Calculated properties

r2SCAN+rVV10 gives Mo(110) on Al-ended LiAlO2(101) (γ-LiAlO2 structure) an interface spacing of 1.87 Å.
r2SCAN+rVV10 predicts that tetragonal ZnF<sub>2</sub> (100) deposited on orthorhombic Ag<sub>2</sub>SiO<sub>3</sub> (011) has a work of separation per unit area of 0.839 J/m^2, a d<sub>min</sub> (film–substrate) of 2.00 Å and an interface dipole (ID) of 1.41 eV.